r2SCAN+rVV10 run on TlCuTe (P-6m2), (0001) surface finished: surface energy σ = 0.34 J m⁻²
DFT-r2SCAN run on tetragonal Zn3Dy5 (I4/mcm, #140), (105) surface plane finished: surface energy σ = 1.27 J m⁻²
r2SCAN+rVV10 run on orthorhombic ZnBa2P2 (Ibam, #72), (010) surface plane finished: surface energy σ = 0.48 J m⁻²
DFT-r2SCAN run on osarsite (OsAsS) (P21/c, #14), (001) surface plane finished: surface energy σ = 1.45 J m⁻²
DFT-r2SCAN run on CuAs2O6 (C2/m), (13-2) surface finished: surface energy σ = 0.79 J m⁻²
DFT-PBEsol run on rhombohedral Ni6HfSi4 (R-3m, #166), (10-17) surface plane, nonmagnetic calculation finished: surface energy σ = 2.05 J m⁻²
DFT-r2SCAN run on orthorhombic AlTi2Ge3 (Amm2, #38), (115) surface plane finished: surface energy σ = 1.42 J m⁻²
DFT (LDA) run on hexagonal ordered Hf0.5Zr0.5 (P-6m2, #187), (11-22) surface plane finished: surface energy σ = 2.07 J m⁻²
DFT-r2SCAN run on CuZn8Ta15N32 (C2), (100) surface (remark: may be polar) finished: surface energy σ = 1.25 J m⁻²
DFT-r2SCAN run on orthorhombic CuNiFeGe2 (Pmma, #51), (101) surface plane finished: surface energy σ = 1.44 J m⁻²
r2SCAN+rVV10 run on triclinic PtICl (P-1, #2), (11-1) surface plane finished: surface energy σ = 0.17 J m⁻²
r2SCAN+rVV10 run on tetragonal ordered Ba0.5Ca0.5Te2 (P4/nbm, #125), (112) surface plane, different surface termination finished: surface energy σ = 0.60 J m⁻²